Computed values

According to r2SCAN meta-GGA, nickel in the core of the Σ = 19 (116)[11̄0] symmetric tilt CSL boundary in bcc molybdenum (dopant on Mo site, 1.63 dopant atoms/nm²) has a shortest nickel-molybdenum distance of 2.47 Å, a Bader charge qB of the Ni impurity of -0.77 e and an expansion normal to the boundary relative to the clean boundary of -0.18 Å.